DFT results

ScNiRhSi2 (I-4m2) was studied in r²SCAN, where its width of the hyperbolic region equals 0.00 eV and its absorptive part ε2 of the interband dielectric function averaged from 800 to 2500 nm equals 38.

CsIn2NpBr6 (R3) was studied in r2SCAN+U, where its volume equals 43 Å3/atom.